{"compound": "Mo2Ba3O7", "space_group": "I4/mmm", "system": "(100) slab, Mo2Ba3O7-terminated, with Mo2Ba3O7 beneath, from the bulk band edges", "method": "r2SCAN+U", "electron affinity [eV]": 2.11}
{"compound": "AlLiNa2F6", "space_group": "P2_1/c", "system": "(10-1) slab, F-terminated, with F beneath, from the bulk band edges", "method": "r2SCAN meta-GGA", "electron affinity [eV]": 0.77}
{"compound": "barium triselenide", "space_group": "P-42_1m", "system": "(001) slab, terminated by 2 Se, with Se beneath, from the bulk band edges", "method": "HSE06 hybrid DFT", "electron affinity [eV]": 4.55}
{"compound": "C8H40N4O16P4", "space_group": "P21/c", "system": "(001) surface, ending in H (out of HO) over H, C (out of CH2O), 2 H, H (out of HN), half a plane of C, N (out of HN), 2 H, H2O (out of CH2O), O, O (out of HO) and O, from the bulk band edges", "method": "HSE06 hybrid DFT", "electron affinity [eV]": -1.23}
{"compound": "Al3LaCaO7", "space_group": "P2_1", "system": "(100) slab, terminated by a half layer of La, with Ca beneath, from the bulk band edges", "method": "HSE06 hybrid DFT", "electron affinity [eV]": -1.83}
{"compound": "calcite-type gallium orthoborate", "system": "(10-11) slab, terminated by a half layer of BO, with O beneath, from the bulk band edges", "method": "HSE06 hybrid DFT", "electron affinity [eV]": 2.87}
{"compound": "Bi2CsBr7", "space_group": "P-1", "system": "(010) slab, Br-terminated, with Br and Cs beneath, from the bulk band edges", "method": "HSE06 hybrid DFT", "electron affinity [eV]": 3.56}
{"compound": "Zn8TeSe7", "space_group": "F-43m", "system": "(100) surface, ending in half a plane of Zn over TeSe3, from the bulk band edges", "method": "r2SCAN meta-GGA", "electron affinity [eV]": 3.80}
{"compound": "La4As2O3S6", "space_group": "Iba2", "system": "(100) slab, terminated by As (out of AsS), with S, S, S (out of AsS) and La beneath, from the bulk band edges", "method": "HSE06 hybrid DFT", "electron affinity [eV]": 2.71}
{"compound": "Al2GeO5", "space_group": "Pnnm", "system": "(121) slab, terminated by Al (out of AlO), with 2 O (out of Al2Ge2O7), Al, O, Al2Ge2O5 (out of Al2Ge2O7), O (out of AlO) and O beneath, from the bulk band edges", "method": "HSE06 hybrid DFT", "electron affinity [eV]": 2.74}
{"compound": "HgSrGeSe4", "space_group": "Ama2", "system": "(110) slab, terminated by 2 Se, with 2 Se and Hg beneath, from the bulk band edges", "method": "r2SCAN+rVV10", "electron affinity [eV]": 4.17}
{"compound": "BeCdS2", "space_group": "I-42d", "system": "(102) slab, S-terminated, with Cd2Be2S2 beneath, from the bulk band edges", "method": "r2SCAN meta-GGA", "electron affinity [eV]": 3.50}
{"compound": "BaZn3B2O6F2", "space_group": "P-3", "system": "(0001) slab, F-terminated, with Ba beneath, from the bulk band edges", "method": "r2SCAN meta-GGA", "electron affinity [eV]": 1.25}
{"compound": "monoclinic dibarium magnesium disilicate", "system": "(001) slab, O-terminated, with Ba and SiO beneath, from the bulk band edges", "method": "r2SCAN meta-GGA", "electron affinity [eV]": 1.10}
{"compound": "SBN50", "space_group": "P4/mmm", "system": "(100) slab, terminated by a half layer of O, with SrNb2O2 beneath, from the bulk band edges", "method": "r2SCAN meta-GGA", "electron affinity [eV]": 5.47}
{"compound": "CaSi2B2O8", "space_group": "P-1", "system": "(001) slab, O-terminated, with O and O beneath, from the bulk band edges", "method": "r2SCAN meta-GGA", "electron affinity [eV]": 1.08}
{"compound": "In2Mg3Se6", "space_group": "R3", "system": "(11-20) slab, MgSe-terminated, with Mg2Se2 beneath, from the bulk band edges", "method": "r2SCAN+rVV10", "electron affinity [eV]": 4.37}
{"compound": "SrB2O4", "space_group": "Pbcn", "system": "(001) surface, ending in O over B, from the bulk band edges", "method": "HSE06 hybrid DFT", "electron affinity [eV]": 0.42}
{"compound": "monoclinic yttrium oxide hydroxide", "system": "(001) slab, O-terminated, with H beneath, from the bulk band edges", "method": "r2SCAN meta-GGA", "electron affinity [eV]": 0.09}
{"compound": "chromium(III) nitride", "space_group": "Cmcm", "system": "(111) slab, terminated by a half layer of Cr, with N beneath, from the bulk band edges", "method": "HSE06 hybrid DFT", "electron affinity [eV]": 2.47}
{"compound": "AlGaN2", "space_group": "Pmc2_1", "system": "(110) slab, AlGaN2-terminated, with AlGaN2 beneath, from the bulk band edges", "method": "r2SCAN meta-GGA", "electron affinity [eV]": 2.58}
{"compound": "Ca2LaRuO6", "space_group": "Pc", "system": "(10-1) surface, ending in O over O, O and CaLaRu, from the bulk band edges", "method": "HSE06 hybrid DFT", "electron affinity [eV]": 3.24}
{"compound": "AlInCl4", "space_group": "Pnma", "system": "(100) slab, Cl-terminated, with AlCl2 and In beneath, from the bulk band edges", "method": "r2SCAN+rVV10", "electron affinity [eV]": 3.05}
{"compound": "V2LuO6", "space_group": "P-1", "system": "(001) slab, O-terminated, with O and V beneath, from the bulk band edges", "method": "HSE06 hybrid DFT", "electron affinity [eV]": 4.67}